First-principles data

At the r²SCAN level, a vacancy–Zr defect pair (V_O–Zr_Sc) in cubic scandium(III) oxide (q = -1, 6-fold coordinated Sc site, host Sc–O bond lengths 2.08–2.16 Å) (remark: the vacancy's electrons may be shared out unevenly) shows an atoms-in-molecules (AIM) charge of one scandium atom 2.8 Å from the defect's center of 1.85 e, an atoms-in-molecules (AIM) charge of one oxygen atom 3.2 Å from the defect's center of -1.39 e, an atoms-in-molecules (AIM) charge of one oxygen atom 3.3 Å from the defect's center of -1.40 e, an O Bader charge averaged over 3 atoms located 3.5 Å from the center of the defect of -1.40 e, an atoms-in-molecules (AIM) charge of one scandium atom 3.5 Å from the defect's center of 2.01 e and an O Bader charge averaged over 2 atoms located 3.6 Å from the center of the defect of -1.39 e.
According to r²SCAN, a H–Sc defect pair (H_i–Sc_Ga) in GaN (gallium(III) nitride) (charge +1, atom: Sc with 4 N at 2.04 to 2.15 Å, part of the defect) has a ground-state Bader charge of Sc of 1.90 e.
At the r²SCAN level, vacancy-assisted Sc migration in Ru (ruthenium metal) in P6_3/mmc, no. 194 (on the Ru sublattice, in a pair with one Ru vacancy) shows a Bader charge on Sc in the most stable configuration of 1.51 e, a m_Sc, lowest-energy state of 0 μB, a ground-state relaxation volume of 0.8 Å3 and a closest Sc-Ru contact in the lowest-energy structure of 2.62 Å.
At the r²SCAN level, a Sc–Sc defect pair (Sc_Zr–Sc_Zr) in monoclinic zirconium oxide in P2_1/c, no. 14 (charge 0, atom: Sc with 7 O at 2.08 to 2.31 Å, part of the defect) shows a ground-state Bader charge of Sc of 2.11 e.